## Mg2Zr2Ag (#139)
DFT (r2SCAN) results
elongation of the Wulff shape: 1
flatness of the Wulff polyhedron: 1.17
fraction of the Wulff shape covered by the predominant {hkl} family: 34.5 %
average surface energy of the equilibrium crystal shape: 1.33 J m⁻²
E_f of a 5 nm nanoparticle: 0.127 eV atom⁻¹
equilibrium morphology sphericity: 0.95

## ErNiIn (#189)
r²SCAN+rVV10 results
elongation of the Wulff shape: 1
flatness of the Wulff polyhedron: 1.06
fraction of the Wulff shape covered by the predominant {hkl} family: 47 %
average surface energy of the equilibrium crystal shape: 1.53 J m⁻²
E_f of a 5 nm nanoparticle: -0.353 eV atom⁻¹
equilibrium morphology sphericity: 0.96

## Zr2AlN (#194)
DFT (r2SCAN) results
elongation of the Wulff shape: 1.34
flatness of the Wulff polyhedron: 1
fraction of the Wulff shape covered by the predominant {hkl} family: 38 %
average surface energy of the equilibrium crystal shape: 1.81 J m⁻²
E_f of a 5 nm nanoparticle: -0.966 eV atom⁻¹
equilibrium morphology sphericity: 0.94

## Cu2GaAlTe4 (#82)
r²SCAN+rVV10 results
elongation of the Wulff shape: 1.173
flatness of the Wulff polyhedron: 1
fraction of the Wulff shape covered by the predominant {hkl} family: 43 %
average surface energy of the equilibrium crystal shape: 0.54 J m⁻²
E_f of a 5 nm nanoparticle: -0.240 eV atom⁻¹
equilibrium morphology sphericity: 0.93

## Zr4CO (#30)
DFT (r2SCAN) results
elongation of the Wulff shape: 1.03
flatness of the Wulff polyhedron: 1.14
fraction of the Wulff shape covered by the predominant {hkl} family: 43 %
average surface energy of the equilibrium crystal shape: 1.787 J m⁻²
E_f of a 5 nm nanoparticle: -1.072 eV atom⁻¹
equilibrium morphology sphericity: 0.93

## Zr4N (#64)
DFT (r2SCAN) results
elongation of the Wulff shape: 1.04
flatness of the Wulff polyhedron: 1.09
fraction of the Wulff shape covered by the predominant {hkl} family: 36.4 %
average surface energy of the equilibrium crystal shape: 1.92 J m⁻²
E_f of a 5 nm nanoparticle: -0.536 eV atom⁻¹
equilibrium morphology sphericity: 0.96

## Zr3TiO8 (#121)
r²SCAN+rVV10 results
elongation of the Wulff shape: 1
flatness of the Wulff polyhedron: 1.079
fraction of the Wulff shape covered by the predominant {hkl} family: 35 %
average surface energy of the equilibrium crystal shape: 1.64 J m⁻²
E_f of a 5 nm nanoparticle: -3.540 eV atom⁻¹
equilibrium morphology sphericity: 0.96

## SmCrB4 (Pbam)
r²SCAN+rVV10 results
elongation of the Wulff shape: 1.032
flatness of the Wulff polyhedron: 1.01
fraction of the Wulff shape covered by the predominant {hkl} family: 25 %
average surface energy of the equilibrium crystal shape: 2.84 J m⁻²
E_f of a 5 nm nanoparticle: -0.428 eV atom⁻¹
equilibrium morphology sphericity: 0.95

## Y2Rh3Sn5 (Cmc21)
r²SCAN+rVV10 results
elongation of the Wulff shape: 1.09
flatness of the Wulff polyhedron: 1.012
fraction of the Wulff shape covered by the predominant {hkl} family: 17 %
average surface energy of the equilibrium crystal shape: 1.35 J m⁻²
E_f of a 5 nm nanoparticle: -0.569 eV atom⁻¹
equilibrium morphology sphericity: 0.96

## HfPdCu (#107)
DFT (r2SCAN) results
elongation of the Wulff shape: 1.13
flatness of the Wulff polyhedron: 1
fraction of the Wulff shape covered by the predominant {hkl} family: 38 %
average surface energy of the equilibrium crystal shape: 1.94 J m⁻²
E_f of a 5 nm nanoparticle: -0.293 eV atom⁻¹
equilibrium morphology sphericity: 0.93

## HoCoGa3Ge (#107)
r²SCAN+rVV10 results
elongation of the Wulff shape: 1
flatness of the Wulff polyhedron: 1.367
fraction of the Wulff shape covered by the predominant {hkl} family: 25 %
average surface energy of the equilibrium crystal shape: 1.43 J m⁻²
E_f of a 5 nm nanoparticle: -0.309 eV atom⁻¹
equilibrium morphology sphericity: 0.94

## Ti3Zn2In2 (#65)
DFT (r2SCAN) results
elongation of the Wulff shape: 1.18
equilibrium morphology sphericity: 0.92

## Lu3SeS2 (#164)
r²SCAN+rVV10 results
elongation of the Wulff shape: 1.01
flatness of the Wulff polyhedron: 1
fraction of the Wulff shape covered by the predominant {hkl} family: 93 %
average surface energy of the equilibrium crystal shape: 0.784 J m⁻²
E_f of a 5 nm nanoparticle: -1.873 eV atom⁻¹

## Na3ZnF6 (P21/c)
r²SCAN+rVV10 results
elongation of the Wulff shape: 1.01
flatness of the Wulff polyhedron: 1.068
fraction of the Wulff shape covered by the predominant {hkl} family: 25 %
average surface energy of the equilibrium crystal shape: 0.55 J m⁻²
E_f of a 5 nm nanoparticle: -2.556 eV atom⁻¹
equilibrium morphology sphericity: 0.94

## Ti2Zn2In (#65)
r²SCAN+rVV10 results
elongation of the Wulff shape: 1.11
flatness of the Wulff polyhedron: 1.048
fraction of the Wulff shape covered by the predominant {hkl} family: 39 %
average surface energy of the equilibrium crystal shape: 1.68 J m⁻²
E_f of a 5 nm nanoparticle: -0.031 eV atom⁻¹
equilibrium morphology sphericity: 0.93

## SrNi2Ga2 (Fddd)
DFT (r2SCAN) results
elongation of the Wulff shape: 1.16
flatness of the Wulff polyhedron: 1.331
fraction of the Wulff shape covered by the predominant {hkl} family: 44 %
average surface energy of the equilibrium crystal shape: 0.98 J m⁻²
E_f of a 5 nm nanoparticle: -0.265 eV atom⁻¹
equilibrium morphology sphericity: 0.93

## GeSb3Te6 (P21/m)
r²SCAN+rVV10 results
elongation of the Wulff shape: 1.1
flatness of the Wulff polyhedron: 1.557
fraction of the Wulff shape covered by the predominant {hkl} family: 33 %
average surface energy of the equilibrium crystal shape: 0.27 J m⁻²
E_f of a 5 nm nanoparticle: 0.021 eV atom⁻¹
equilibrium morphology sphericity: 0.89

## Sc2AsTe (R-3m)
r²SCAN+rVV10 results
elongation of the Wulff shape: 1.01
flatness of the Wulff polyhedron: 1
fraction of the Wulff shape covered by the predominant {hkl} family: 97 %
average surface energy of the equilibrium crystal shape: 0.74 J m⁻²
E_f of a 5 nm nanoparticle: -1.372 eV atom⁻¹
equilibrium morphology sphericity: 0.81

## Mn2GeO4 (#62)
r²SCAN+U results
elongation of the Wulff shape: 1.07
flatness of the Wulff polyhedron: 1.271
fraction of the Wulff shape covered by the predominant {hkl} family: 25 %
average surface energy of the equilibrium crystal shape: 0.98 J m⁻²
E_f of a 5 nm nanoparticle: -1.916 eV atom⁻¹
equilibrium morphology sphericity: 0.94

## ZnSc3N2 (#194)
DFT (r2SCAN) results
remark: with most of the surface rearranged
elongation of the Wulff shape: 1.25
flatness of the Wulff polyhedron: 1
average surface energy of the equilibrium crystal shape: 1.336 J m⁻²
E_f of a 5 nm nanoparticle: -1.334 eV atom⁻¹
equilibrium morphology sphericity: 0.90

## MoAs4 (C2/c)
DFT (r2SCAN) results
remark: with most of the surface rearranged
elongation of the Wulff shape: 1.12
flatness of the Wulff polyhedron: 1.16
fraction of the Wulff shape covered by the predominant {hkl} family: 33 %
average surface energy of the equilibrium crystal shape: 0.67 J m⁻²
E_f of a 5 nm nanoparticle: 0.013 eV atom⁻¹
equilibrium morphology sphericity: 0.91

## ScGe2 (#63)
r²SCAN+rVV10 results
remark: with most of the surface rearranged
elongation of the Wulff shape: 1.09
flatness of the Wulff polyhedron: 1.006
fraction of the Wulff shape covered by the predominant {hkl} family: 43 %
average surface energy of the equilibrium crystal shape: 1.26 J m⁻²
E_f of a 5 nm nanoparticle: -0.430 eV atom⁻¹
equilibrium morphology sphericity: 0.95

## Ti3SiC2 (#194)
DFT (r2SCAN) results
elongation of the Wulff shape: 1.37
flatness of the Wulff polyhedron: 1
fraction of the Wulff shape covered by the predominant {hkl} family: 46 %
average surface energy of the equilibrium crystal shape: 2.383 J m⁻²
E_f of a 5 nm nanoparticle: -0.697 eV atom⁻¹
equilibrium morphology sphericity: 0.93

## CuSbSe (#62)
r²SCAN+rVV10 results
elongation of the Wulff shape: 1.15
flatness of the Wulff polyhedron: 1.031
fraction of the Wulff shape covered by the predominant {hkl} family: 23 %
average surface energy of the equilibrium crystal shape: 0.52 J m⁻²
E_f of a 5 nm nanoparticle: -0.046 eV atom⁻¹
equilibrium morphology sphericity: 0.95

## Ruddlesden-Popper La2CoO4 (#139)
DFT (r2SCAN) results
elongation of the Wulff shape: 1.33
flatness of the Wulff polyhedron: 1
average surface energy of the equilibrium crystal shape: 0.95 J m⁻²
E_f of a 5 nm nanoparticle: -2.831 eV atom⁻¹

## tetragonal Nb3Si
DFT (r2SCAN) results
elongation of the Wulff shape: 1.06
flatness of the Wulff polyhedron: 1
fraction of the Wulff shape covered by the predominant {hkl} family: 30 %
average surface energy of the equilibrium crystal shape: 2.43 J m⁻²
E_f of a 5 nm nanoparticle: -0.159 eV atom⁻¹
equilibrium morphology sphericity: 0.96

## Sc3InS (#62)
DFT (r2SCAN) results
elongation of the Wulff shape: 1.16
flatness of the Wulff polyhedron: 1.02
fraction of the Wulff shape covered by the predominant {hkl} family: 37 %
average surface energy of the equilibrium crystal shape: 1.129 J m⁻²
E_f of a 5 nm nanoparticle: -0.939 eV atom⁻¹
equilibrium morphology sphericity: 0.93

## Sc3Ir2In3 (#189)
r²SCAN+rVV10 results
elongation of the Wulff shape: 1
flatness of the Wulff polyhedron: 1.04
fraction of the Wulff shape covered by the predominant {hkl} family: 48 %
average surface energy of the equilibrium crystal shape: 1.522 J m⁻²
E_f of a 5 nm nanoparticle: -0.518 eV atom⁻¹
equilibrium morphology sphericity: 0.96

## ScZr2Ni2 (#12)
DFT (r2SCAN) results
elongation of the Wulff shape: 1.03
flatness of the Wulff polyhedron: 1.187
fraction of the Wulff shape covered by the predominant {hkl} family: 23 %
average surface energy of the equilibrium crystal shape: 1.64 J m⁻²
E_f of a 5 nm nanoparticle: -0.120 eV atom⁻¹
equilibrium morphology sphericity: 0.93

## TaMoTe4 (#31)
DFT (r2SCAN) results
elongation of the Wulff shape: 1.03
flatness of the Wulff polyhedron: 5.402
fraction of the Wulff shape covered by the predominant {hkl} family: 71 %
average surface energy of the equilibrium crystal shape: 0.18 J m⁻²
E_f of a 5 nm nanoparticle: -0.293 eV atom⁻¹

## Ti8W2Ir (#12)
DFT (r2SCAN) results
elongation of the Wulff shape: 1.1
flatness of the Wulff polyhedron: 1.06
fraction of the Wulff shape covered by the predominant {hkl} family: 16.1 %
average surface energy of the equilibrium crystal shape: 2.25 J m⁻²
E_f of a 5 nm nanoparticle: 0.066 eV atom⁻¹

## Sc5Se5S2 (C2/m)
DFT (r2SCAN) results
elongation of the Wulff shape: 1.06
flatness of the Wulff polyhedron: 1.18
fraction of the Wulff shape covered by the predominant {hkl} family: 49 %
average surface energy of the equilibrium crystal shape: 0.527 J m⁻²
E_f of a 5 nm nanoparticle: -1.873 eV atom⁻¹
equilibrium morphology sphericity: 0.87